Q: What does r2SCAN+rVV10//rev-vdW-DF2 give for CNH(ads) → CN(ads) + H(ads) on the Ir(111) surface (remark: not checked against measurements)?
A: The Δ_rE for separately adsorbed species is 0.30 eV.

Task: estimate the r2SCAN+rVV10//rev-vdW-DF2 result for the reaction SiClCH2CHCH2* → SiCH2CHCH2* + Cl* on Ni/Si-terminated NiSi(111) (remark: not checked against measurements; the surface itself rearranges; a pose that displaces a surface atom is lower).
Answer: Δ_rE for separately adsorbed species -0.40 eV